Simulation summary

Task: estimate the r2SCAN+U result for V6O11 (space group P-1).
Answer: largest atomic magnetic moment 1.40 μ_B, spontaneous magnetization 0.54 T and energy of the lowest non-ferromagnetic order relative to the ferromagnetic state 5 meV per magnetic atom

Q: What does r2SCAN+rVV10 give for cubic ScTe2 (space group Pa-3) (remark: the magnetic order is undecided)?
A: The largest atomic magnetic moment is 0.12 μ_B, the spontaneous magnetization is 0.07 T, the Fermi-level spin polarization magnitude is 39 % and the energy of the lowest non-ferromagnetic order relative to the ferromagnetic state is 3 meV per magnetic atom.